First-principles data

triclinic Li₅Nb₆O₁₈ (space group P1, #1) by DFT (r2SCAN) => average QTAIM charge of Li 0.91 e, average QTAIM charge of Nb 2.88 e, average QTAIM charge of O -1.21 e
monoclinic O₇SnTi₃ (space group P2₁/m, #11) by DFT (r2SCAN) => average QTAIM charge of Ti 2.34 e, average QTAIM charge of Sn 1.49 e, average QTAIM charge of O -1.22 e
orthorhombic Ca₃Rh₂Zn₃ (space group Pnma, #62) by DFT (r2SCAN) => average QTAIM charge of Ca 1.34 e, average QTAIM charge of Rh -1.44 e, average QTAIM charge of Zn -0.38 e
NbCrP (space group P-62m) by DFT (r2SCAN) => average QTAIM charge of Nb 1.08 e, average QTAIM charge of Cr 0.53 e, average QTAIM charge of P -1.61 e
monoclinic Br₂ClInSr (space group P2₁/m, #11) by r2SCAN+rVV10 => average QTAIM charge of Sr 1.61 e, average QTAIM charge of In 0.74 e, average QTAIM charge of Br -0.76 e, average QTAIM charge of Cl -0.82 e
LiBaBiSe3 (space group P21/m) by r2SCAN+rVV10 => average QTAIM charge of Li 0.87 e, average QTAIM charge of Ba 1.46 e, average QTAIM charge of Bi 1.19 e, average QTAIM charge of Se -1.17 e
tetragonal Ag₂AuMn (space group I4̄m2, #119) by DFT (r2SCAN) => average QTAIM charge of Mn 0.93 e, average QTAIM charge of Ag -0.11 e, average QTAIM charge of Au -0.72 e
orthorhombic C₂LaRh (space group Amm2, #38) by DFT (r2SCAN) => average QTAIM charge of La 1.75 e, average QTAIM charge of Rh -0.21 e, average QTAIM charge of C -0.77 e
hexagonal Ce₂Zn₁₇ (space group P6₃/mmc, #194) by DFT (r2SCAN) => average QTAIM charge of Ce 1.37 e, average QTAIM charge of Zn -0.16 e
Cs2NiPu3O12 (space group P-1) by r2SCAN+U => average QTAIM charge of Cs 0.92 e, average QTAIM charge of Ni 1.45 e, average QTAIM charge of Pu 2.76 e, average QTAIM charge of O -0.97 e
monoclinic La₄PRhSe₂ (space group P2/m, #10) by r2SCAN+rVV10 => average QTAIM charge of La 1.58 e, average QTAIM charge of Rh -1.74 e, average QTAIM charge of P -1.81 e, average QTAIM charge of Se -1.39 e
hexagonal AuHfZn (space group P6̄m2, #187) by DFT (r2SCAN) => average QTAIM charge of Hf 1.53 e, average QTAIM charge of Au -1.37 e, average QTAIM charge of Zn -0.16 e
orthorhombic LiBr·H₂O (space group Cmcm, #63) by DFT (r2SCAN) => average QTAIM charge of Li 0.91 e, average QTAIM charge of O -1.30 e, average QTAIM charge of H 0.60 e, average QTAIM charge of Br -0.83 e
inverse spinel Mg₂O₄Ti (space group Imma, #74) by DFT (r2SCAN) => average QTAIM charge of Mg 1.75 e, average QTAIM charge of Ti 2.34 e, average QTAIM charge of O -1.46 e
tetragonal Ge₃La₂Pt₄Zn (space group P4̄m2, #115) by DFT (r2SCAN) => average QTAIM charge of La 1.67 e, average QTAIM charge of Pt -1.12 e, average QTAIM charge of Zn 0.38 e, average QTAIM charge of Ge 0.25 e
orthorhombic Lu₃O₇Ta (space group C222₁, #20) by DFT (r2SCAN) => average QTAIM charge of Lu 2.23 e, average QTAIM charge of Ta 3.04 e, average QTAIM charge of O -1.39 e
orthorhombic Fe₂MnPd₅ (space group Pbam, #55) by DFT (r2SCAN) => average QTAIM charge of Mn 0.89 e, average QTAIM charge of Fe 0.74 e, average QTAIM charge of Pd -0.47 e
rhombohedral LiNbO₂₄P₆Ti₃ (space group R3, #146) by DFT (r2SCAN) => average QTAIM charge of Li 0.94 e, average QTAIM charge of Ti 2.48 e, average QTAIM charge of Nb 3.02 e, average QTAIM charge of P 3.92 e, average QTAIM charge of O -1.45 e
cubic Ce₄Sb₃ (space group I4̄3d, #220) by r2SCAN+rVV10 => average QTAIM charge of Ce 1.28 e, average QTAIM charge of Sb -1.71 e
CoFe3Cr2(PO4)6 (space group R3) by r2SCAN+U => average QTAIM charge of Co 1.86 e, average QTAIM charge of Fe 2.04 e, average QTAIM charge of Cr 2.01 e, average QTAIM charge of P 3.90 e, average QTAIM charge of O -1.48 e
triclinic FrMn(HSO₄)(SO₄)·2H₂O (space group P1, #1) by r2SCAN+U => average QTAIM charge of Fr 0.94 e, average QTAIM charge of Mn 1.64 e, average QTAIM charge of H 0.64 e, average QTAIM charge of S 4.07 e, average QTAIM charge of O -1.39 e
tetragonal As₃Ca₂HfRh₄ (space group P4̄m2, #115) by DFT (r2SCAN) => average QTAIM charge of Ca 1.40 e, average QTAIM charge of Hf 1.57 e, average QTAIM charge of Rh -0.71 e, average QTAIM charge of As -0.51 e
Tm2CoGe2 (space group C2/m) by DFT (r2SCAN) => average QTAIM charge of Tm 1.53 e, average QTAIM charge of Co -0.74 e, average QTAIM charge of Ge -1.16 e
Cs3Na2SnP3 (space group Cmce) by r2SCAN+rVV10 => average QTAIM charge of Cs 0.70 e, average QTAIM charge of Na 0.80 e, average QTAIM charge of Sn 0.83 e, average QTAIM charge of P -1.50 e